Computed values

TaHf2C3 (P-3m1) (on the lattice of TaNb2C3) was studied in PBEsol, where its density of electronic states g(E) within roughly 0.2 eV on either side of the Fermi level equals 0.222 states/eV per atom, its direction-averaged Drude plasma frequency equals 5.377 eV, its intraband plasma energy for polarisation parallel to the basal plane equals 5.357 eV, its ωp ∥ c equals 5.418 eV, its (ρλ)_avg over directions equals 12.78 10⁻¹⁶ Ω m² and its in-plane ρλ product equals 12.86 10⁻¹⁶ Ω m².
Within PBE+D3(BJ), cinnabar (mercury sulfide) (No. 154) (-2.25% biaxial strain in the (10-10) plane, other dimensions held) is found to have a calculated Eg of 1.04 eV. Experiment gives unstrained HgS (P3121) a band gap of 2.0 eV (red form).
Within r2SCAN, Ti4Ta3VC8 (No. 12) (-1.2% uniaxial strain along [001]) is found to have a strain energy of 2.431 meV atom⁻¹ and a σ (uniaxial, tension positive) of -6.200 GPa.
Within GFN1-xTB (tight binding), SnGe (No. 119) is found to have an atomic volume of 28.5 A^3/atom.
SiGe (No. 156) was studied in HSE06, where its calculated Eg equals 1.04 eV. In the lab, Si0.5Ge0.5 (alloy, amorphous) shows an optical gap of 1.43 eV (film, hydrogenated a-Si,Ge:H, about 50 at.% Ge, magnetron sputtered, Tauc plot).
rock-salt magnesium sulfide (+5.4% shear strain between [001] and [110]) was studied in PBE, where its electron effective mass m* equals 0.35 m0.
Ba2VNbO6 (No. 123) (-1.5% uniaxial strain along [001]) was studied in PBEsol, where its lattice parameter along the a axis equals 4.032 Å, its unit-cell edge length c equals 7.907 Å, its calculated density equals 6.648 g/cm^3, its avg. NN distance rNN equals 2.146 Å, its minimum first-shell distance around V equals 1.981 Å and its longest center-to-vertex distance in the V coordination polyhedron equals 2.016 Å.
Within PBEsol, BaFCl (P4/nmm) (+1.5% biaxial strain in the (001) plane) is found to have a strain component in the direction normal to (001) of -1.690 %.
B1 scandium antimonide was studied in r2SCAN (remark: without LO-TO splitting), where its maximum zone-center phonon frequency (no LO-TO splitting) equals 212 cm-1.
Within r2SCAN, BAl3Sb4 (Pmm2) (at 1.5 GPa) is found to have a density of electronic states g(E) within roughly 0.2 eV on either side of the Fermi level of 0.258 states/eV per atom.
fcc titanium was studied in PBEsol, where its density of electronic states g(E) within roughly 0.2 eV on either side of the Fermi level equals 1.651 states/eV per atom and its Fermi velocity averaged over the Fermi surface equals 3.553 10⁵ m/s.
Within WC, Cs2RbBiH6 (No. 225) is found to have a hole effective mass (harmonic mean over directions) of 1.128 m0.
Zr3TiSe8 (No. 38) was studied in SevenNet-l3i5 (machine-learned potential) (remark: doubtful: it relaxed to a cell whose proportions differ from the given one's by over 8%; without LO-TO splitting), where its maximum zone-center phonon frequency (no LO-TO splitting) equals 296 cm-1.
Within PBE, Li2Pt4BiAsO8 (No. 99) is found to have a hole effective mass (harmonic mean over directions) of 0.573 m0.
K2PbNiAs2 (Cmce) was studied in PBE, where its magnetic moment equals 0.00 Bohr magnetons per atom.
Within GLLB-SC, a two-dimensional crystal of InSe (indium monoselenide) is found to have a calculated minimum direct band gap of 2.605 eV.
Within PBE+D3(BJ), B2NP (No. 187) is found to have an electron effective mass m* of 0.11 m0.
Within PET-MAD-S 1.6 (machine-learned potential), NaSn3 (No. 221) is found to have a B0 of 40 GPa.
Within r2SCAN+D4, Sb2Te3 (R-3m) (+1% biaxial strain in the (0001) plane) is found to have a strain energy of 1.452 meV atom⁻¹ and an average in-plane stress (σxx + σyy)/2 (tensile > 0) of 0.721 GPa.
Within PBE, In2Al3Bi5 (No. 160) is found to have an atomic volume of 35.8 A^3/atom.
Within HSE06@PBE, YInAl2O6 (No. 155) (on the lattice of LaYAl2O6) is found to have a calculated Eg of 3.52 eV.
Within rev-vdW-DF2, Ge2As2Te5 (No. 164) (at 0.5 GPa) is found to have an atomic volume of 27.3 A^3/atom.
CaCuP (No. 194) (+3% uniaxial strain along [0001]) was studied in r2SCAN, where its average transverse strain equals -0.440 %.
Within PBE, GeSi7C8 (No. 156) is found to have an atomic volume of 10.7 A^3/atom.